{"compound": "orthorhombic CuCs2Sb", "space_group": "Cmcm, No. 63", "method": "DD-RSH-CAM with spin-orbit coupling", "calculated DD-RSH-CAM Eg(min. direct) − Eg(fundamental) [eV]": 0.04}
{"compound": "orthorhombic TlK5P2S", "space_group": "Imm2, No. 44", "method": "r²SCAN+rVV10", "D_calc [g/cm3]": 2.48, "E_compound − E_competing phases [meV/atom]": 97, "cohesive energy Ec [eV atom⁻¹]": 2.53}
{"compound": "cubic InRhRb2H6", "space_group": "Fm-3m, No. 225", "method": "r²SCANh", "calculated min. direct gap [eV]": 1.54, "D_calc [g/cm3]": 4.46, "E_compound − E_competing phases [meV/atom]": 88}
{"compound": "tetragonal FeCuRb2Cl6", "space_group": "I4/mmm, No. 139", "method": "r²SCANh", "volume per atom [Å³/atom]": 24.0}